monoclinic Ba3LiNb4O15Ru (No. 8)
functional: PBEsol+DMFT at 600 K
spectral weight on magnetic ions normalised to the total at the poorer edge of the DMFT energy gap, assigned 0 if there is no gap or a broad band sets it: 0.00 %

hexagonal CrRu3 (No. 194)
functional: PBEsol+DMFT at 600 K with a fixed double counting
spectral weight on magnetic ions normalised to the total at the poorer edge of the DMFT energy gap, assigned 0 if there is no gap or a broad band sets it: 0.00 %

rhombohedral Co3CrY2 (No. 166), double counting: fixed, bands: pbesol, kelvin: 600
functional: PBEsol+DMFT at 600 K with a fixed double counting
spectral weight on magnetic ions normalised to the total at the poorer edge of the DMFT energy gap, assigned 0 if there is no gap or a broad band sets it: 0.00 %

Ni2Pd4Cu3 (I4/mmm), double counting: fixed, bands: r2scan, kelvin: 600
functional: r²SCAN+DMFT at 600 K with a fixed double counting
spectral weight on magnetic ions normalised to the total at the poorer edge of the DMFT energy gap, assigned 0 if there is no gap or a broad band sets it: 0.00 %

Li2Mg3VMo6N12 (P-31m), j: 0.3, double counting: fixed, bands: r2scan, kelvin: 600
functional: r²SCAN+DMFT at 600 K with J = 0.3 eV and a fixed double counting
spectral weight on magnetic ions normalised to the total at the poorer edge of the DMFT energy gap, assigned 0 if there is no gap or a broad band sets it: 0.00 %

AlB2-type chromium diboride (No. 191), double counting: fixed, bands: r2scan, kelvin: 600
functional: r²SCAN+DMFT at 600 K with a fixed double counting
spectral weight on magnetic ions normalised to the total at the poorer edge of the DMFT energy gap, assigned 0 if there is no gap or a broad band sets it: 0.00 %

tetragonal O23Sr8V8 (No. 139), double counting: fixed, bands: r2scan, kelvin: 600
functional: r²SCAN+DMFT at 600 K with a fixed double counting
spectral weight on magnetic ions normalised to the total at the poorer edge of the DMFT energy gap, assigned 0 if there is no gap or a broad band sets it: 0.00 %

monoclinic CoZn (No. 11), double counting: fixed, bands: r2scan, kelvin: 600
functional: r²SCAN+DMFT at 600 K with a fixed double counting
spectral weight on magnetic ions normalised to the total at the poorer edge of the DMFT energy gap, assigned 0 if there is no gap or a broad band sets it: 0.00 %